A substitutional oxygen impurity at the nitrogen site (O_N) (site 2 of 8) in InScN2 (R3m) (1 of 24 replaced) was studied in r2SCAN meta-GGA, where its substitution energy equals -2.7 eV. Within r2SCAN meta-GGA, a substitutional germanium impurity at the gallium site (Ge_Ga) (site 1 of 3) in Ga3In4P6As (R3m) (1 of 9 replaced) (remark: doubtful) is found to have a substitution energy of 1.5 eV. Within HSE06 hybrid DFT, a substitutional antimony impurity at the niobium site (Sb_Nb) in cubic NbBaO3 (1 of 8 replaced) (remark: doubtful: it includes the strain energy of another functional's geometry) is found to have a substitution energy of 5.7 eV. Within r2SCAN meta-GGA, Ge substituting for Ga (site 1 of 2) in MgScGa6 (P4/mmm) (1 in 24) (remark: doubtful) is found to have a substitution energy of 0.2 eV. Within SOGGA, a substitutional hafnium impurity at the titanium site (Hf_Ti) in Ni2TiSi6 (P-3m1) (1 of 4 replaced) is found to have a substitution energy of 0.1 eV. A substitutional antimony impurity at the selenium site (Sb_Se) (site 2 of 2) in Mg2SeTe (Cm) (1 of 12 replaced) was studied in BEEF-vdW (remark: doubtful: it includes the strain energy of another functional's geometry), where its substitution energy equals 3.1 eV. A substitutional selenium impurity at the nitrogen site (Se_N) (site 2 of 3) in α-P3N5 (C2/c) (1 of 20 replaced) was studied in PET-OMat-S (machine-learned potential), where its substitution energy equals 4.0 eV. Within r²SCAN+SOC, a substitutional gallium impurity at the tin site (Ga_Sn) (site 3 of 3) in Sn3NbS7Se (P3m1) (1 of 9 replaced) (remark: doubtful: it includes the strain energy of another functional's geometry) is found to have a substitution energy of 0.7 eV. Within HSE06 hybrid DFT, Fe substituting for Ru in Na4RuH6 (R-3c) (1 in 4) is found to have a substitution energy of 1.8 eV. A substitutional iodine impurity at the tellurium site (I_Te) (site 2 of 4) in Cu6BaSeTe6 (P2) (1 of 12 replaced) was studied in BEEF-vdW (remark: doubtful: it includes the strain energy of another functional's geometry), where its substitution energy equals -0.4 eV. Within r²SCAN+rVV10, a substitutional tantalum impurity at the tungsten site (Ta_W) in Al3W (Pmm2) (1 of 8 replaced) (remark: doubtful: it includes the strain energy of another functional's geometry) is found to have a substitution energy of -0.4 eV. A substitutional cadmium impurity at the silicon site (Cd_Si) in orthorhombic SiSe2 (1 of 12 replaced) was studied in DFT (PBEsol) (remark: doubtful: it includes the strain energy of another functional's geometry), where its substitution energy equals 2.1 eV. A substitutional tellurium impurity at the gallium site (Te_Ga) in GaS (R-3m) (1 of 14 replaced) was studied in HSE06+D3(BJ) (remark: doubtful: it includes the strain energy of another functional's geometry), where its substitution energy equals 4.3 eV. Within r2SCAN meta-GGA, a substitutional indium impurity at the silicon site (In_Si) (site 2 of 2) in Hf3Si3N8 (C2) (1 of 6 replaced) is found to have a substitution energy of 2.0 eV. Within HSE06 hybrid DFT, Hg substituting for Al in Ca4Al6O13 (I-43m) (1 in 12) (remark: doubtful: it includes the strain energy of another functional's geometry) is found to have a substitution energy of 10.6 eV. Within r2SCAN meta-GGA, a substitutional tin impurity at the aluminum site (Sn_Al) in Al2Rh6B (Fm-3m) (1 of 8 replaced) (remark: doubtful) is found to have a substitution energy of 0.6 eV.